Computed values

With r2SCAN+D3(BJ), we obtain for ordered WSe<sub>0.25</sub>S<sub>1.75</sub> (Cm, No. 8) (-3% biaxial (100) strain at constant perpendicular cell length) a theoretical band gap of 1.15 eV.
With GGA-PBE, we obtain for ScBi<sub>2</sub>AlO<sub>6</sub> (R3, No. 146) (+3% biaxial (0001) strain at constant perpendicular cell length) a mean distance to the nearest neighbour of 2.050 Å, a shortest distance from O to its first shell of neighbours of 1.940 Å and a longest distance from O to its first shell of neighbours of 2.063 Å.
Calculations on Cd2HgZnS4 (P3m1) with SevenNet-l3i5 (machine-learned potential) yield a volume of 24.9 Å³ per atom.
Calculations on ScTaFe<sub>3</sub>Pt<sub>3</sub> (P-4m2, No. 115) (under biaxial strain of +1% in the (001) plane) with GGA-PBE yield a density of states within about 0.2 eV of the Fermi level of 0.620 states/eV per atom, a spin polarisation near the Fermi level of -85.28 %, a largest spin moment on one atom of 2.252 μB, an energy relative to the unstrained cell of 2.362 meV/atom and a mean in-plane stress, positive in tension of 2.420 GPa.